Simulation summary

We ran v2-sregTM on half-Heusler NbRuSb in F-43m (-3.6% biaxial strain in the (001) plane, other dimensions held) and found that its calculated VBM–CBM gap is 0.3 eV.
We ran LDA on InB2N3 in P3m1, No. 156 and found that its calculated VBM–CBM gap is 0.0 eV.
We ran HSE06 on the W-Mo-Cr compound WMo2Cr in P4mm, No. 99 and found that its calculated VBM–CBM gap is 0.0 eV.
When silver(I) fluoride in P6_3/mmc, No. 194 (+1.2% biaxial strain parallel to (0001)) is calculated with LAK, the calculated VBM–CBM gap is 0.4 eV. As measured, unstrained AgF (Fm-3m) has a band gap of 2.8 eV.